First-principles data

SevenNet-l3i5 (machine-learned potential) run on PtNiSi₂ [Pm, #6], -1.6% equibiaxial strain in (001) finished: strain energy = 4.025 meV atom⁻¹, average in-plane stress (tensile positive) = -2.959 GPa
PET-MAD-S 1.6 (machine-learned potential) run on ordered WGe₀.₅Sn₁.₅ [Cm, #8], sheared by +4.5% between the [010] and [001] axes finished: strain energy = 17.42 meV atom⁻¹, shear stress component = 6.739 GPa
HSE06+D3(BJ) run on SiS [Cmc2₁, #36], +0.75% uniaxial deformation along [100] (remark: doubtful: the cells may differ in a second way, such as a distortion that only some of them made, so their differences needn't come from the stated change) finished: calculated band gap = 0.6 eV
EAM (force field) run on W₃Ta₂TiAl₂ [Pm, #6] (remark: without LO-TO splitting) finished: highest-frequency Γ mode without LO–TO splitting = 360 1/cm
SevenNet-0 (machine-learned potential) run on Sr₃HfTiO₇ [I4mm, #107] finished: V/N = 14 Å³/atom
WC run on CaPdP [P6₃/mmc, #194], -1% equibiaxial strain in (101̄0) finished: DOS within ~0.2 eV of EF = 0.624 states/eV per atom
r²SCAN run on ScFe₃B₂ [P6/mmm, #191] (remark: doubtful) finished: V/N = 11 Å³/atom
HSE run on rock-salt SnSe [Fm3̄m, #225], (111) plane strained biaxially by +2.25%, remaining dimensions unchanged finished: strain energy = 9.646 meV atom⁻¹, average in-plane stress (tensile positive) = 2.451 GPa
MACE-MPA-0 (machine-learned potential) run on PbSnMgTe₃ [C2/m, #12], C2 ordering, 57% unlike pairs finished: bulk modulus K = 39 GPa
GGA-PBEsol run on Pt₂Pd₈MgInGe₂ [I4/mmm, #139] finished: V/N = 16 Å³/atom
GGA-PBEsol run on Sc₃Fe₂Co₆Ni [R3̄m, #166] (remark: doubtful) finished: net spin moment = 0.8 μB/atom
HSE run on CdInAsS [R3m, #160] finished: calculated minimum direct band gap = 0.912 eV, harmonic average of the effective mass of holes over crystal directions = 0.153 m0
TPSS run on Mg₂HfO₄ [C2/m, #12] finished: optical absorption threshold at 10 per micron = 5.259 eV, spectral reflectance at 589 nm = 9.429 %, refractive index at a wavelength of 589 nm = 1.886, imaginary part of the refractive index at 589 nm = 0.000, refractive index at a wavelength of 193 nm = 2.482, imaginary part of the refractive index at 193 nm = 1.029
MACE-MPA-0 (machine-learned potential) run on Ba2HfBiO6 [P-1], -2.4% biaxial strain in the (010) plane finished: V/N = 16 Å³/atom
SevenNet-0 (machine-learned potential) run on NbSTe [F4̄3m, #216] (remark: doubtful: the cell is unstable against strain in DFT) finished: polycrystalline longitudinal sound velocity = 2.904 km/s, transverse sound velocity vt of the polycrystalline aggregate = 1.224 km/s, θD from elastic constants = 141.2 K
TM run on RuPdCo [P3m1, #156] (remark: doubtful: it includes the strain energy of another functional's geometry) finished: formation energy from the elements = 0.1 eV atom⁻¹
HSE run on Cu₂ZnGeS₃Te [P1, #1], under 4 GPa finished: V/N = 20 Å³/atom
PBEsol+U+SOC run on half-Heusler TbPtSb finished: highest spin moment of any atom = 5.874 Bohr magnetons, maximum absolute local orbital moment = 1.421 Bohr magnetons
r²SCAN run on Mn₄Co₃Fe [P4/mmm, #123] (remark: doubtful) finished: DOS within ~0.2 eV of EF = 0.685 states/eV per atom, spin polarization near the Fermi level = 80.30 %, shear modulus (VRH average) = 100.9 GPa, E_VRH = 250.8 GPa, elastic stiffness c11 = 257.7 GPa, elastic stiffness c12 = 114.3 GPa
r2SCAN+D3(BJ) run on C₆Al₂Cl₁₀N₂S₄ [P1̄, #2] (remark: doubtful) finished: conduction-band effective mass = 2.13 m0
r²SCAN run on Cd₅ZnS₃Se₃ [P3m1, #156], -1.5% equibiaxial strain in (101̄0) finished: conduction-band effective mass = 0.13 m0
MACE-MPA-0 (machine-learned potential) run on Fe₃Ge [Pm3̄m, #221], (001) plane strained biaxially by +3%, remaining dimensions unchanged finished: strain energy = 22.17 meV atom⁻¹, average in-plane stress (tensile positive) = 8.940 GPa
GGA-PBEsol run on CrAs₂ [Pnn2, #34] finished: highest spin moment of any atom = 2.062 Bohr magnetons
PBEsol+DMFT run on IrCo₂NiAl₄ [R3̄m, #166] finished: calculated band gap = 0.0 eV
LDA run on TaMoCo₈Al₂ [P3m1, #156] finished: net spin moment = 0.2 μB/atom
SCAN+rVV10 run on Eu2SnSeTe2 [Imm2] finished: net spin moment = 2.3 μB/atom
HSE12s+SOC run on YAuGa [C2/m, #12] finished: V/N = 21 Å³/atom
HSE run on Zn2SnGeN4 [Pmn21], +1.5% biaxial strain in the (010) plane finished: calculated minimum direct band gap = 1.890 eV, strain energy = 5.604 meV atom⁻¹, average in-plane stress (tensile positive) = 4.906 GPa
LDA run on MgIn₂Se₄ [R3̄m, #166] (remark: doubtful: it includes the strain energy of another functional's geometry) finished: formation energy from the elements = -0.8 eV atom⁻¹
HSE06@PBE run on ordered WTe₁.₇₅Se₀.₂₅ [Cm, #8] finished: calculated minimum direct band gap = 1.289 eV
rev-vdW-DF2 run on Ca₂PbBr₆ [P3̄1m, #162] finished: shear modulus (VRH average) = 8.08 GPa, E_VRH = 20.65 GPa, elastic stiffness c11 = 37.18 GPa, elastic stiffness c12 = 10.78 GPa, elastic stiffness c13 = 8.68 GPa
GGA-PBEsol run on Co₄PdSi₅ [P4/m, #83] finished: calculated band gap = 0.0 eV